r²SCAN+SOC run on ordered NbAs0.375P0.625 in Cmm2, no. 35, v_P (q = 0) (site 2 of 3), 32-atom simulation cell, with respect to the elemental phases (remark: doubtful: it includes the strain energy of another functional's geometry) finished: formation energy E_f = 4.5 eV
optB88-vdW run on PtSe4Sn in P-3m1, no. 164, Pt_Se (q = 0) (next to 3 Sn), 24-atom simulation cell, with respect to the elemental phases (remark: doubtful: it includes the strain energy of another functional's geometry) finished: formation energy E_f = 0.9 eV